4H-SiC (P6_3mc), arsenic-on-silicon substitution, defects of charge +1 on quasi-cubic Si sites of the 4H lattice, mean over crystal directions, ignoring scattering by free carriers by r2SCAN + T-matrix and Boltzmann transport (remark: this method missed its lab check on dopants that give free carriers; the defect's scattering is probably a little low) → defect concentration at which κ_latt(300 K) is 10% below its defect-free value 6.5e+18 cm⁻³, defect concentration at which κ_latt(300 K) is 50% below its defect-free value 1.2e+20 cm⁻³
diamond (C), substitutional iron atom, neutral charge state by PBEsol (partly with r2SCAN force constants) + T-matrix and Boltzmann transport (remark: the same calculation in r2SCAN missed its lab check; from a small supercell, whose images affect the defect strongly) → defect concentration at which κ_latt(300 K) is 10% below its defect-free value 1.6e+18 cm⁻³, defect concentration at which κ_latt(300 K) is 50% below its defect-free value 2.6e+19 cm⁻³